DFT results

With PET-OMat-S (machine-learned potential), we obtain for orthorhombic Ga2Cr3Ta3 in Pmm2, no. 25 a bulk modulus of 174 GPa.